{"compound": "In4Ga2Al2Sb5As3", "space_group": "Pm", "method": "LDA", "computed band gap [eV]": 0.0}
{"compound": "triclinic CdZn3Se4O12", "space_group": "P-1, triclinic", "method": "PBE+D3", "hole conductivity effective mass (directional harmonic mean) [m_e]": 2.622}
{"compound": "tetragonal intermetallic RuCuAl2", "space_group": "P4/mmm, tetragonal", "method": "LDA", "density of states at the Fermi level [states/eV per atom]": 0.308, "mean Fermi velocity ⟨v_F⟩ [10⁵ m/s]": 6.541}
{"compound": "TiCu", "space_group": "Pnma", "system": "(100) surface, 7.8 Å film", "method": "PBE", "mean NN distance [Å]": 2.571, "geometric slab thickness excluding atomic radii [Å]": 6.546, "shortest interatomic distance [Å]": 2.556}